Computed values

Compound, Symmetry, Case, Theory, Remark, Result
ZnHg2SeTe2, P3m1, -, PET-OMat-S (machine-learned potential), -, atomic volume 32 Å3/atom
Mn, R-3m, at 10 GPa, MEAM (force field), -, lowest Γ-point phonon frequency excluding acoustic modes (imaginary reported as negative) 80.87 1/cm
MgFeO2, P4/mmm, -, r²SCAN, "doubtful: the run may have ended in a false, metastable or unconverged electronic or spin state", lattice parameter a 2.987 Å; c lattice constant 4.288 Å
AlB2PAs2, Imm2, uniaxial strain ∥ [010]: +3.6%, HSE, -, calculated energy band gap 1.2 eV